compound  space group  system  theory  result
ErMn2Ge2  I4/mmm  (100) surface, 3.9 Å film  r2SCAN meta-GGA  density of states N(E) averaged over approximately E_F ± 0.2 eV 0.804 states/eV per atom; spin polarization around the Fermi energy -52.44 %; maximum spin magnetic moment on a single atom 3.872 μ_B
orthorhombic Y2AgSe(110) surface  #63  3.9 Å thick film  HSE06 hybrid DFT  density of states N(E) averaged over approximately E_F ± 0.2 eV 0.947 states/eV per atom